DFT results

crystal & symmetry & case & theory & remark & surface energy [J m⁻²] \\
\hline
Sr$_3$Ga$_4$(100) slab & Immm & 10.7 Å thick film & SOGGA & doubtful: it includes the strain energy of another functional's geometry & 0.88 \\
NbW$_8$(100) slab & I4/mmm & 14.3 Å thick film & hybrid DFT (HSE06) & doubtful: it includes the strain energy of another functional's geometry & 4.59 \\
WAlO4 & P21/c & (001) surface, 10.0 Å film & DFT (PBEsol) & - & 1.41 \\
Ag$_2$HgSiSe$_4$(100) slab & I$\bar{4}$2m & 5.8 Å thick film & hybrid DFT (HSE06) & - & 0.34 \\
NaLi2CrO4 & I-42m & (100) surface, 7.5 Å film & PET-OMat-S (machine-learned potential) & - & 0.70 \\
RbAgO$_2$(100) slab & C2/c & 9.8 Å thick film & hybrid DFT (HSE06) & - & 0.46 \\
HoTl$_3$(111) slab & Pm$\bar{3}$m & 5.4 Å thick film & DFT (PBEsol) & - & 0.58 \\
Pd5Zn2Si & Pbam & (100) surface, 13.4 Å film & DFT (r2SCAN) & - & 1.44 \\